First-principles data

Calculations on an In atom (bonded to 6 O; 3.40 Å from the defect) at an O vacancy holding two H (charge 0; as two H on metals; the missing O was bonded to 1 In, 1 Ga and 1 Zn; nearest metals Ga at 1.7 Å, Zn at 1.8 Å, In at 2.7 Å, Zn at 2.8 Å and In at 3.5 Å) in amorphous InGaZnO4 of low density (5.24 g/cm³) with r2SCAN (remark: not checked against measurements; a learned potential made the glass; with the core hole its sign may differ) yield an initial-state In 1s binding-energy shift (relative to its element's mean in the defect-free film) of -0.26 eV and an initial-state In 1s binding-energy shift (relative to the same atom without the defect) of -0.04 eV.